Crystal  Symmetry  System  Theory  Result
NiHfSi₂  Immm, no. 71  -  r²SCAN  ⟨q_Bader⟩(Hf) 1.49 e; ⟨q_Bader⟩(Ni) -0.54 e; ⟨q_Bader⟩(Si) -0.47 e
VMo2  Cmcm  -  r²SCAN  V-site V_zz -0.39 ×10²¹ V/m²; η of the EFG at V 0.92; V quadrupolar coupling magnitude 0.491 MHz; highest NQR transition frequency for V 0.096 MHz
Y2IrSn  P21/m  193Ir Mössbauer spectrum  r²SCAN  Ir Mössbauer isomer shift with respect to iridium metal 2.05 mm/s
Zn₃CuLa₄  P4/mmm, no. 123  -  r²SCAN  interband ε_2 at 0.5 eV 50; interband ε_2 at 0.75 eV 31; interband ε_2 at 1 eV 26; interband ε_2 at 1.25 eV 29; interband ε_2 at 1.5 eV 26; interband ε_2 at 2 eV 20
NpEuO₃  Pnma, no. 62  -  r2SCAN+U  number of 5f electrons per neptunium atom in filled states 3.8; VBM-referenced center of mass of the occupied Np 5f partial DOS -2.44 eV; number of 2p electrons per oxygen atom in filled states 4.7; VBM-referenced center of mass of the occupied O 2p partial DOS -4.94 eV
MoTaAs₄  Cm, no. 8  -  r²SCAN  single-crystal elastic constant C44 108 GPa; single-crystal elastic constant C55 96.1 GPa; single-crystal elastic constant C66 88.7 GPa; single-crystal elastic constant C15 -7.8 GPa; single-crystal elastic constant C25 5.8 GPa; single-crystal elastic constant C35 1.5 GPa
Ru₆Ta₅Zr  P2/m, no. 10  -  r²SCAN  Ta–Ru nearest-neighbor distance 2.66 angstrom; Zr–Ru nearest-neighbor distance 2.69 angstrom
In₃Zn₂Sr₃  Cmcm, no. 63  -  r²SCAN  modulus of rigidity 21.5 GPa; Young's modulus (Y) 54.2 GPa; Poisson ratio 0.26; mass density 5.31 g/cm3; modulus of hydrostatic compression 37.2 GPa; universal elastic anisotropy (A_U) 0.25
Sc2Pd9In  P4/mmm  -  r²SCAN  ρλ along the worst axis 24.1 ×10⁻¹⁶ Ω m²
FeBi₂O₆  P4₂/mnm, no. 136  -  r2SCAN+U  modulus of rigidity 63.6 GPa; Young's modulus (Y) 168 GPa; Poisson ratio 0.32; mass density 8.03 g/cm3; modulus of hydrostatic compression 153 GPa; universal elastic anisotropy (A_U) 1.1
Ca4EuO(BO3)3  Cm  -  HSE  calculated band-gap energy 3.5 eV
Cr₂BaRb₂O₈  R3̄m, no. 166  -  r²SCAN  valence-band hole effective mass within the ab plane 3.1 m_0
RbH₂PO₂  Pnma, no. 62  -  r²SCAN  average QTAIM atomic volume of Rb 26.7 Å3; average QTAIM atomic volume of H 11.6 Å3; average QTAIM atomic volume of P 5.0 Å3; average QTAIM atomic volume of O 20.3 Å3
FeMg₃₀CuO₃₂  P4/mmm, no. 123  -  r2SCAN+U  density of states effective mass for electrons 12 m_0; effective density of states in the conduction band at 300 K 1.1e+21 cm⁻³; splitting between the lowest CB and the next like-spin CB 3.24 eV; energy offset to the CBM of the other spin channel 3.18 eV; m_dh* 13 m_0; valence-band effective DOS at 300 K 1.2e+21 cm⁻³
ZnTa2O6  Pbcn  -  r²SCAN  m_h* (∥ a) 1.2 m_0; c-axis hole mass m_h,c 4.2 m_0; hole mass along the b-axis 5.6 m_0
RuAgF₇  P2₁/c, no. 14  -  r2SCAN+rVV10  average QTAIM atomic volume of Ag 15.0 Å3; average QTAIM atomic volume of Ru 9.3 Å3; average QTAIM atomic volume of F 13.8 Å3